Within r2SCAN, a (10-10)-oriented indium(I) sulfide surface [No. 157] (thickness t = 11.4 Å) is found to have an ionization potential of 4.32 eV. Within PBEsol, a (010) film of Ba2InPbP (about 10 Å thick (on the ordered crystal's own axes)) is found to have an ionization potential of 3.27 eV.